compound, space group, system, theory, remark, result
amorphous HfO₂/amorphous In₃GaZn₂O₈ heterostructure, -, "O atom (bonded to 1 Ga at 1.94 Å, 2 In at 2.20 to 2.24 Å and 1 Hf at 2.37 Å; 4.3 Å from the defect's centre; 1.1 Å into the amorphous In3GaZn2O8 from the interface) at an O vacancy (charge +2; 0.5 Å into the amorphous In3GaZn2O8 from the interface) in a stack", r2SCAN ΔSCF on HSE06 geometries, atoms' shifts narrowly missed their lab check; one small model of the interface; includes a wider rearrangement of the stack, ΔBE(O 1s) vs. the interior mean of defect-free amorphous In₃GaZn₂O₈ 0.71 eV
C, Fd-3m, "La on C's site, neutral, 1 unpaired electron", PBEsol (partly with r2SCAN force constants) + T-matrix and Boltzmann transport, "the same calculation in r2SCAN missed its lab check; leaves out scattering by the defect's spin or reorientation; rough, as its electronic state depends on the k-points; the force constants are rough; sensitive to a small gap between the defect's levels", lattice thermal conductivity at 300 K for a defect concentration of 1 × 10¹⁷ cm⁻³ 2290 W/m·K; phononic thermal conductivity at 300 K with 1 × 10¹⁸ defects per cubic centimeter 2090 W/m·K; phonon contribution to the thermal conductivity at 300 K with 1 × 10¹⁹ defects per cm³ 1290 W/m·K; lattice thermal conductivity at 300 K for a defect concentration of 1 × 10²⁰ cm⁻³ 366 W/m·K
Ru-site Y in amorphous Ru₄₆W₂₈N₂₆, -, avg. over sites, RPBE on r2SCAN geometries, not checked against measurements; a learned potential made the glass; the glass settled further at some sites; only 2 sites gave a value, substitution energy relative to bulk Y and bulk Ru -0.34 eV
pristine Co(0001), -, "C atom (bonded to H, 2 C and Co; one of 5 alike) of intact adsorbed CoCp(CO)2, adsorption density 1.19 nm⁻²", PBEsol ΔSCF on r2SCAN+rVV10 geometries, "its lab check passed, but had no case like this", C 1s core-level binding energy relative to E_F (calibrated against one experimental peak) 284.51 eV
amorphous indium gallium oxide with an atomic In:Ga ratio of 2:1, -, "O atom (bonded to 2 In and 2 Ga; 3.48 Å from the defect) at an O vacancy holding one H (charge -1; as H on metal; the missing O was bonded to 2 In and 2 Ga; nearest metals In at 1.6 Å, In at 2.0 Å, Ga at 2.2 Å, Ga at 3.0 Å and Ga at 3.3 Å)", HSE06 on r2SCAN geometries, "such values missed their lab check; a learned potential made the glass; it may ionize in a larger cell; metals trap two of the electrons, and in HSE06 such forms are almost never as stable as charge +1; includes a lasting rearrangement of the glass", ¹⁷O NMR quadrupolar coupling parameter C_Q -2.94 MHz
monoclinic hafnium oxide, "P2₁/c, No. 14", "vanadium incorporated on the Hf sublattice, charge -2, spin 3/2, about C1 symmetry, nucleus: O with 2 Hf at 1.98 to 2.06 Å and 1 V at 2.15 Å, 2.15 Å from the atom with the most spin", r2SCAN on HSE06 geometries, -, C_Q(¹⁷O) -0.79 MHz; spin density integrated over the atom's Voronoi cell 0.033 electrons
zinc-blende InP, F-43m, "N on P's site next to interstitial H, charge +1, C3v symmetry, local vibrational mode: the 3rd highest of 4, 2-fold degenerate", HSE06 at r2SCAN's lattice, -, harmonic frequency calculated in the 64-atom host supercell with one k-point 420 1/cm
a-InGaZnO (In:Ga:Zn = 5:1:3), -, "O atom (bonded to 2 In and 1 Ga at 1.81 to 2.24 Å), non-defective cell, melt-quench realization 5", HSE06 on r2SCAN geometries, "such values missed their lab check; a learned potential made the glass; the sign means little, as η is near 1", ¹⁷O NMR quadrupolar coupling parameter C_Q -2.79 MHz
amorphous Ga2O3, -, "O atom (bonded to 3 Ga at 1.85 to 1.88 Å) (the higher in coupling of 2 such), defect-free, quenched sample 8", HSE06 on r2SCAN geometries, such values missed their lab check; a learned potential made the glass, ¹⁷O NMR quadrupolar coupling parameter C_Q 5.60 MHz
gaseous SiCpF, -, name: (cyclopentadienyl)fluorosilicon, binary-encounter-Bethe (BEB) theory on G0W0 levels//ωB97X-D3(BJ), not checked against measurements, "σ_ion (total, electron impact, 70 eV) 16.0 Å²; σ_ion (total, electron impact, 100 eV) 15.6 Å²; σ_ion (total, electron impact, 200 eV) 12.4 Å²; σ_ion (total, electron impact, 500 eV) 7.31 Å²; σ_ion (total, electron impact, 1000 eV) 4.44 Å²"
pristine Ta(110), -, "surface Ta atom (bonded to 10 Ta, and to 2 F of the adsorbate; level with the adsorbate-free surface's top heavy atom) beside reacted WF6 (split into F4W (on Ta) and 2 × F (on Ta)), adsorption density 0.81 nm⁻²", r2SCAN on r2SCAN+rVV10 geometries, other products may be lower, net Bader charge of the tantalum atom in the ground state 0.40 e; Bader charge of Ta with the core hole (hole charge included) -0.27 e
reaction Hf(NH3)(Cp)* → Hf(NH3)* + (Cp)* on Hf/N-terminated HfN(100), -, -, RPBE//rev-vdW-DF2, "only an estimate, as no saddle converged", activation barrier relative to the adsorbed reactant 1.45 eV
amorphous indium gallium oxide with an atomic In:Ga ratio of 3:1, -, "O atom (bonded to 4 In; 2.47 Å from the defect) at interstitial H (charge +1; as a hydroxyl; nearest metals In at 2.4 Å, In at 2.6 Å, In at 2.6 Å, In at 2.8 Å and In at 2.9 Å)", HSE06 on r2SCAN geometries, such values missed their lab check; a learned potential made the glass, ¹⁷O NMR quadrupolar coupling parameter C_Q -2.05 MHz
reaction H2* → 2 H* on Ru/Si-terminated CsCl-type RuSi(110) precovered with 14.4 H per nm², -, cell cross-section 0.97 nm^2, r2SCAN+rVV10//rev-vdW-DF2, the same calculation in rev-vdW-DF2 missed its lab check on clean surfaces' barriers; getting through the layer probably has a higher barrier; the top lies below the separated reactants or products, activation barrier relative to the adsorbed reactant -0.16 eV; reverse activation energy relative to the separately adsorbed products 0.13 eV; energy of the activated complex relative to the reactant in the gas phase -0.21 eV
gaseous Zr(NHMe)(NMe2)3⁻, -, "doublet, anion of: tris(dimethylamido)(methylamido)zirconium", ωB97X-D3(BJ), the ion is at best metastable, net Hirshfeld charge on the Zr atom 0.49 e; Hirshfeld charge on the methylamido ligand -0.32 e; lowest Hirshfeld group charge among the N(CH3)2 ligands -0.41 e; highest Hirshfeld charge on an NMe2 ligand -0.36 e; Hirshfeld spin population on the Zr atom 0.75; stockholder spin population of the methylamido ligand 0.04
α-gallium nitride, -, "Mn_{Ga}-In_{Ga} associate, charge 0, spin 2, about Cs symmetry, nucleus: N with 3 Ga at 1.94 Å and 1 Mn at 2.03 Å, 2.03 Å from the atom with the most spin", PBEsol on HSE06 geometries, -, ¹⁴N isotropic hyperfine coupling constant 3.25 MHz; nitrogen-14 anisotropic hyperfine parameter (A∥ − a)/2 0.72 MHz; quadrupolar coupling constant C_Q for nitrogen-14 -1.03 MHz; spin density integrated over the atom's Voronoi cell 0.092 electrons
hydrolysis of the B-O bond in B(OH)₂-OSi(OH)₃ (a borosilicate glass cluster model) by water in aqueous solution, -, "microsolvated with 1 extra H2O, in neat H2O, associative (via adduct)", ωB97M-V/C-PCM//B3LYP-D4, this method missed its lab check, "ΔG(separated reactants → reactant complex) at 25 °C 10.2 kJ mol⁻¹; Gibbs energy of activation Δ‡G for TS1 measured from the isolated reactants (formation of the B-O bond, 25 °C) 39.9 kJ mol⁻¹; Gibbs free energy change for forming the intermediate adduct from the separated reactants at 25 °C 39.1 kJ mol⁻¹; Gibbs free energy of TS2 (B–O bond cleavage with 2 H transfers) relative to the separated reactants at 25 °C 85.8 kJ mol⁻¹; product-complex free energy at 25 °C, referenced to the free reactants 17.0 kJ mol⁻¹"
4H-silicon carbide, "P6₃mc, No. 186", "P_{C}-Be_{Si} associate, 4H, Q = +1, Si–C bonds of 1.89–1.90 Å (4 bonds) at the Si site and 1.89 Å (4 bonds) at the C site", DFT-r2SCAN, such values missed their lab check; the ground state's spin is unsure, "C 1s XPS binding energy shift from the pristine host (initial-state approximation, one atom 5.1 Å away from the defect center) 0.47 eV"
H_i near a-SiO₂ on β-Ga₂O₃(010), -, "3.4 Å from interface 1 in a-SiO₂, bonded to 1 O for q = +1 and to 1 Si for q = -1", DFT-r2SCAN, one site in one model; shallow levels aren't counted; its depth differs with its charge, stable charge across the gap of β-Ga2O3 1 e
substitutionally Cl-doped Σ5 (310)[001] symmetric tilt GB in fcc Cu, -, "chlorine at an areal density of one atom per 0.20 nm² of interface, tensile loading normal to the interface at 0 K, no transverse strain allowed, 40-site bicrystal with a minimum width of 3.6 Å and interfaces 12 Å apart", RPBE, "not checked against measurements; a rearranged structure's, as its atoms slid first; usually a few % past an instability", highest normal stress reached in ideal tensile deformation 5.9 GPa
one Nb atom on a free-standing octahedral (1T) PtS₂ monolayer missing one S atom from the upper face and a nearest S atom from the lower face, -, "adsorption site, 46-atom periodic sheet", r2SCAN+rVV10, -, "top filled electronic level, measured from the vacuum level on the side where the atom sits -5.40 eV; bottom empty electronic level, measured from the vacuum level on the side where the atom sits -4.85 eV"
amorphous indium zinc oxide with an atomic In:Zn ratio of 2:1, -, "Zn atom (bonded to 4 O; 3.54 Å from the defect) at interstitial H (charge +1; as a hydroxyl; nearest metals Zn at 2.4 Å, In at 2.6 Å, In at 2.7 Å, In at 2.7 Å and Zn at 3.0 Å)", DFT-r2SCAN, "not checked against measurements; a learned potential made the glass; includes a lasting rearrangement of the glass; without the cell's charged background, about 0.2 eV higher per unit of positive charge; with the core hole its sign may differ", "Zn 1s binding energy shift in the initial-state approximation, relative to the Zn mean in the pristine film -0.11 eV; change in the atom's initial-state Zn 1s binding energy on introducing the defect -0.06 eV"
AlOs, "Pm3̄m, No. 221", "Ni diffusion via vacancies, replacing aluminum, with an aluminum-site vacancy as its partner", RPBE on r2SCAN geometries, not checked against measurements; in the lowest pair an atom of Os has filled the Al vacancy and left its own site empty, "vacancy–solute binding energy, positive for attraction 0.18 eV"
the gas-phase oxidative addition Ru(Me-amd)2(CO) + HI → RuH(Me-amd)2I(CO), -, "Me-amd: N,N'-dimethylacetamidinate", ωB97M-V//ωB97X-D3(BJ), -, Eckart tunnelling factor κ at 100 °C for the highest TS 1; Eckart tunnelling factor κ at 200 °C for the highest TS 1; Eckart tunnelling factor κ at 300 °C for the highest TS 1; Eckart tunnelling factor κ at 400 °C for the highest TS 1